Q: What does GLLB-SC give for CsGeI2Br in Pmmm, #47?
A: The electron effective mass is 0.25 m0.

Q: What does DFT (PBEsol) give for HfTi3O8 in Cm, #8 (+2.4% isotropic strain within the (010) plane) (remark: doubtful)?
A: The electron effective mass is 2.41 m0.